Calculated properties

## Ag (space group Fm-3m), Pt on Ag's site at the coherent twin boundary on (111), relative to its site in the bulk
RPBE on rescaled r2SCAN geometries (VASP) results
remark: not checked against measurements
site energy at 0.0 Å from the fault center (hexagonal stacking): 0.014 eV
site energy at 2.4 Å from the fault center (cubic stacking): 0.008 eV

## BP (space group F-43m), Sc on B's site at the coherent twin boundary on (111), a rotation twin, charge 0, relative to its site in the bulk
PBEsol on rescaled r2SCAN geometries (VASP) results
remark: not checked against measurements; a lower structure may be missing
relative energy of the site in a hexagonally stacked layer 1.0 Å from the fault centre towards the anion-terminated face: 0.108 eV
E_seg (cubic stacking, 1.6 Å from the fault midplane toward the cation face): -0.109 eV

## AlP (space group F-43m), interstitial Cu at the intrinsic stacking fault on (111), charge +1, relative to its lowest site in the bulk on the polar fault's lower-energy side
r2SCAN (VASP) results
remark: not checked against measurements; uncertain by about 0.005 eV from the potential step across the fault
E_site (11.4 Å from the fault midplane toward the anion face, neighbors: 4 Al + 6 P): 0.714 eV

## C (carbon) (space group #227), Cu interstitial at the (111) intrinsic stacking fault, +1 charge state, referenced to its preferred site in the bulk
PBEsol on rescaled r2SCAN geometries (VASP) results
remark: not checked against measurements
site energy ΔE for 6-fold C coordination, 1.1 Å from the central plane of the planar defect: -1.199 eV

## Mo (molybdenum) (space group #229), Mg impurity on the (110) surface, non-reconstructed (5 4 -1) slab, steps ∥ [1-11], 11.5 Å terraces, 8.1 Å of step per Mg atom, E = 0 for Mg occupying a first-layer Mo lattice site at the terrace center
r2SCAN+rVV10 on rescaled PBEsol geometries results
remark: not checked against measurements
site energy E_site of an impurity substituting for a host Mo atom in the step-edge row: -0.27 eV
site energy for substitution of a top-layer Mo atom at the foot of the step: 0.97 eV
site energy of the solute adsorbed at the step, with a bulk reservoir for the extra molybdenum atom: -0.49 eV
energy of the terrace adatom site, with the extra Mo atom at its bulk chemical potential: 0.16 eV

## CdSe (cadmium(II) selenide) (space group #186), Ca_Cd at the (0001) I2 stacking fault, net charge 0, measured from its energy on the bulk site
HSE06 on r2SCAN geometries (VASP) results
remark: not checked against measurements
E_seg (cubic stacking, 0.4 Å from the fault midplane toward the cation face): 0.033 eV
relative defect energy ΔE at a cubic (k) site 3.1 Å from the fault mid-plane towards the anion-polar face: 0.013 eV

## Cu (space group Fm-3m), solute Bi on the (100) surface, unreconstructed, with the step along [011], on the vicinal (9 -1 1) surface with terraces 11.4 Å wide, one Bi per 7.6 Å of step, relative to Bi in place of a top-layer Cu atom in the terrace's middle
DFT (PBEsol) results
remark: not checked against measurements; the guest largely left this site as it relaxed
site energy for substitution of a top-layer Cu atom at the foot of the step: 0.79 eV

## SiC (carborundum) (space group #186), one O atom in place of C at a (4,4) stacking fault (quadruple Shockley type) on the (0001) plane, 4H stacking, Zhdanov numbers ordered toward the Si-polar face, net charge 0, vs. its bulk k site
HSE06 on r2SCAN geometries (VASP) results
remark: not checked against measurements; a lower structure may be missing
relative energy of the site with local hexagonal stacking 0.9 Å from the fault midplane on the cation-face side: 0.155 eV
relative defect energy ΔE at a cubic (k) site 1.6 Å from the fault mid-plane towards the anion-polar face: 0.027 eV
E_seg (cubic stacking, 3.5 Å from the fault midplane toward the cation face): -0.167 eV

## GaP (space group F-43m), Sb on Ga's site at the coherent twin boundary on (111), a rotation twin, charge 0, relative to its site in the bulk
PBEsol on rescaled r2SCAN geometries (VASP) results
remark: not checked against measurements
relative energy of the site in a hexagonally stacked layer 1.2 Å from the fault centre towards the anion-terminated face: -0.062 eV
E_seg (cubic stacking, 2.0 Å from the fault midplane toward the cation face): -0.204 eV